Simulation summary

Compound; Symmetry; Case; Method; Electron affinity χ [eV]; lab value
ordered In0.5Ga0.5N(11-20) surface; No. 156; 6.7 Å slab; WC; 4.5; -
Zr3PtSeS7; -; isolated sheet; HSE06@PBE; 5.2; -
ordered Ga0.8Al0.2P(11-20) surface; No. 160; 7.7 Å slab; HSE06; 4.0; -
InGaSTe; Pmn21; (100) surface, 8.2 Å film; PBEsol; 4.9; -
Cu2InAlO4(010) surface; No. 12; 6.1 Å slab; RPBE; 4.0; -
Bi5SbSeTe8; -; neutral selenium on the tellurium site (Se_Te) (site 3 of 8) in a sheet, 30-atom simulation cell; r2SCAN+D4; 4.4; -
SnSO4; No. 62; isolated sheet, N = 2 layers; rev-vdW-DF2; 4.5; -
KNbS2(11-20) surface; No. 194; 8.5 Å slab; PBE; 2.2; -
corundum-type Ga2O3(0001) surface; -; 9.0 Å slab; PBE; 4.4; Ga2O3 (C2/m): electron affinity = 4 eV
NbS2Br2; No. 2; isolated sheet, 1-layer-thick film; rev-vdW-DF2; 4.2; -
ordered Cd0.5Hg0.5Te(11-20) surface; No. 156; 6.9 Å slab; LAK; 3.8; -
SnGe; P3m1; (11-20) surface, 4.3 Å film, hydrogen-capped; PBEsol+D3(BJ); 3.4; -